InGa5Se6 (space group #8) | HSE06@PBE | theoretical bandgap energy 1.53 eV
RbAlO2 (space group #33) | r²SCAN | theoretical bandgap energy 4.44 eV
Sr4ZrTiMn2O12 (space group #139) | PBEsol (remark: not the ground state) | theoretical bandgap energy 0.00 eV
(10-10) 4H-SiC surface, 8.0 Å film, hydrogen-capped | HSE06@PBE | theoretical bandgap energy 3.77 eV; vs experiment: bulk SiC (4H, P63mc): band gap = 3.2 eV (indirect)